Calculated properties

## rhodium nickel silicide (RhNiSi$_2$) (space group #99), Pt-on-Ni substitution, on 1 of 8 sublattice sites
PBEsol results
average DOS within approximately ±0.4 eV of the Fermi level: 0.374 states/eV per atom

## Sn5Ge9 (space group Imm2), In substituting for Sn (site 3 of 5), 1 in 10
rev-vdW-DF2 results
average DOS within approximately ±0.4 eV of the Fermi level: 0.179 states/eV per atom